Computed values

Within G0W0 from r²SCAN, with spin-orbit coupling where it matters, at 300 K, ZnGa2GeAs4 [I-42m] (start: r²SCAN, carriers: electrons) is found to have a density-of-states mass of the electrons by G0W0 of 0.08 mₑ.
Within G0W0 from r²SCAN, with spin-orbit coupling where it matters, at 300 K, Na₄CdP₂ [C2] (start: r²SCAN, carriers: electrons) is found to have a density-of-states mass of the electrons by G0W0 of 0.15 mₑ.
Within G0W0 from r²SCAN, with spin-orbit coupling where it matters, at 300 K, TlScS₂ [R-3m] is found to have a density-of-states mass of the electrons by G0W0 of 1.66 mₑ.
Within G0W0 from r²SCAN, with spin-orbit coupling where it matters, at 300 K, HgZnTe₂ [I-42d] (start: r²SCAN, carriers: electrons) is found to have a density-of-states mass of the electrons by G0W0 of 0.06 mₑ.